Formula & Space group & System & Theory & Remark & Result \\
\hline
In₂Fe & Fmmm & - & HSE06 & not the ground state & density of states within about 0.4 eV of the Fermi level 0.324 states/eV per atom; largest spin moment on one atom 2.969 μB \\
ZrTiV4Mo6 & C2/m & - & PBEsol & - & density of states within about 0.4 eV of the Fermi level 1.052 states/eV per atom; shear modulus (Hill average) 45.82 GPa; Young's modulus (Hill average) 128.2 GPa; highest zone-centre vibration of the computed cell 295.3 cm⁻¹; energy of mixing from TiV2Mo3 and ZrV2Mo3 in the Cmmm structure 5.888 meV/atom; Poisson's ratio (Hill average) 0.399 \\
Fe₃Li₂NaO₆ & C2/m & - & PBEsol & - & density of states within about 0.4 eV of the Fermi level 0.550 states/eV per atom; spin polarisation near the Fermi level -64.52 %; largest spin moment on one atom 2.615 μB \\
Y₃N₂ & C2/m & - & HSE06 & - & density of states within about 0.4 eV of the Fermi level 0.263 states/eV per atom \\
Pt₁₀WMn & C2/m & - & AM05 & not the ground state; doubtful & density of states within about 0.4 eV of the Fermi level 0.950 states/eV per atom \\
VNbTa & Imma & - & PBEsol & - & density of states within about 0.4 eV of the Fermi level 1.070 states/eV per atom; shear modulus (Hill average) 59.76 GPa; Young's modulus (Hill average) 163.1 GPa; highest zone-centre vibration of the computed cell 377.3 cm⁻¹; energy of mixing from TaV2 and TaNb2 in the Fd-3m structure 26.32 meV/atom; Poisson's ratio (Hill average) 0.364 \\
VN & I4/mmm & on the lattice of FeN & LDA & - & density of states within about 0.4 eV of the Fermi level 0.705 states/eV per atom; highest zone-centre vibration of the computed cell 636.6 cm⁻¹ \\
Ga₂InP₂Sb & Cm & - & rSCAN & - & density of states within about 0.4 eV of the Fermi level 0.048 states/eV per atom \\
InZr₂C & Cm & - & HSE06 & - & density of states within about 0.4 eV of the Fermi level 0.273 states/eV per atom \\
Cu₄ScMg & F4̄3m & - & PBEsol & - & density of states within about 0.4 eV of the Fermi level 0.509 states/eV per atom \\
GaFe₃Sb₂ & P6/mmm & - & BEEF-vdW & - & density of states within about 0.4 eV of the Fermi level 0.946 states/eV per atom; largest spin moment on one atom 1.916 μB \\
NbCo3 & Fmmm & - & MS0 & - & density of states within about 0.4 eV of the Fermi level 0.606 states/eV per atom; spin polarisation near the Fermi level -40.61 %; largest spin moment on one atom 1.345 μB \\